Computed values

Compound & Space group & System & Functional & Remark & Bond-stretching force constant k between P and its nearest N neighbor [eV/Å²] & P–N stretching force constant for the 2nd to 4th nearest N atoms [eV/Å²] \\
\hline
wurtzite indium(III) nitride & P6₃mc & substitutional phosphorus impurity at the indium site, q = +2 & PBEsol & the host's gap nearly or wholly closes in this functional & 10.3 & 9.6 \\